{"formula": "coloradoite (HgTe)", "case": "(111) slab, top layer Hg, then Te", "measured": "HgTe (F-43m): work function = 5.9 eV", "xc": "r²SCAN+rVV10", "work function [eV]": 3.20}
{"formula": "hexagonal Dy5Tl3", "sg": "P6_3/mcm, No. 193", "case": "(10-10) slab, top layer Tl, then Dy", "xc": "r2SCAN", "work function [eV]": 4.18}
{"formula": "orthorhombic Mn3Al2B2", "sg": "Cmmm, No. 65", "case": "(010) slab, top layer Al, then Mn", "xc": "r2SCAN", "work function [eV]": 3.85}
{"formula": "umangite (Cu3Se2)", "case": "(110) slab, top layer Cu, then Se", "xc": "r2SCAN", "work function [eV]": 5.46}
{"formula": "tetragonal CaFe4Al8", "sg": "I4/mmm, No. 139", "case": "(101) slab, top layer a half-occupied layer of Al, then CaFe2Al2", "xc": "r2SCAN", "work function [eV]": 3.73}
{"formula": "cubic perovskite SrGeO3", "case": "(100) slab, top layer GeO2, then SrO", "xc": "r2SCAN", "work function [eV]": 6.05}
{"formula": "monoclinic ordered NiGe0.75Si0.25", "sg": "P2_1/m, No. 11", "case": "(001) slab, top layer Ge, then Ni and Ni", "xc": "r2SCAN", "work function [eV]": 4.54}
{"formula": "La2IrGa10", "sg": "I4/mmm", "case": "(001) surface, ending in half a plane of Ga over Ga", "xc": "r2SCAN", "work function [eV]": 4.23}
{"formula": "monoclinic Ca6Ag3Ge5", "sg": "Cm, No. 8", "case": "(20-1) slab, top layer CaAg, then Ca", "xc": "r2SCAN", "work function [eV]": 2.66}
{"formula": "orthorhombic perovskite SrOsO3", "case": "(010) slab, top layer SrO, then O", "xc": "r2SCAN", "work function [eV]": 1.51}
{"formula": "Zr9S2", "sg": "I41/amd", "case": "(001) surface, ending in half a plane of Zr over 2 Zr and 2 Zr", "xc": "r2SCAN", "work function [eV]": 3.56}
{"formula": "NiCu3", "sg": "Cmmm", "case": "(110) surface, ending in NiCu over 2 Cu", "xc": "r2SCAN", "work function [eV]": 4.99}
{"formula": "tetragonal Cu2MgSnTe4", "sg": "I-42m, No. 121", "case": "(110) slab, top layer MgSnTe2, then Cu2Te2", "xc": "r²SCAN+rVV10", "work function [eV]": 5.11}
{"formula": "tetragonal Pt5ZnP", "sg": "P4/mmm, No. 123", "case": "(100) slab, top layer Pt3P, then Pt2Zn", "xc": "r2SCAN", "work function [eV]": 5.38}
{"formula": "tetragonal Zn3Al5", "sg": "P4/mmm, No. 123", "case": "(001) slab, top layer a half-occupied layer of Zn, then Zn and Al", "xc": "r2SCAN", "work function [eV]": 3.99}
{"formula": "monoclinic Fe8Al2Si", "sg": "C2/m, No. 12", "case": "(010) slab, top layer Fe8Al2Si, then Fe8Al2Si", "xc": "r2SCAN", "work function [eV]": 4.70}
{"formula": "orthorhombic Nb2Co7", "sg": "Fmmm, No. 69", "case": "(111) slab, top layer Co, then Nb", "xc": "r2SCAN", "work function [eV]": 4.31}
{"formula": "C15 ZrIr2", "case": "(331) slab, top layer Zr, then 3 Ir", "xc": "r2SCAN", "work function [eV]": 3.94}
{"formula": "MgIn2Sn", "sg": "P4mm", "case": "(100) surface, ending in MgIn over InSn", "xc": "r2SCAN", "work function [eV]": 3.68}
{"formula": "monoclinic ordered Ba0.5Ca0.5Sb2", "sg": "Pm, No. 6", "case": "(100) slab, top layer Ca, then Sb", "xc": "r²SCAN+rVV10", "work function [eV]": 2.88}
{"formula": "ScRhAs", "sg": "P-62m", "case": "(0001) surface, ending in Sc3As over Rh3As2", "xc": "r2SCAN", "work function [eV]": 3.97}
{"formula": "orthorhombic La5RuTe2", "sg": "Pbam, No. 55", "case": "(110) slab, top layer Te, then 2 La", "xc": "r²SCAN+rVV10", "work function [eV]": 2.94}
{"formula": "monoclinic CrTa2Se6", "sg": "C2/m, No. 12", "case": "(40-1) slab, top layer Se, then Ta", "xc": "r²SCAN+rVV10", "work function [eV]": 4.85}
{"formula": "tetragonal MoCo3Al2", "sg": "P4/mmm, No. 123", "case": "(001) slab, top layer Al, then Co", "xc": "r2SCAN", "work function [eV]": 4.09}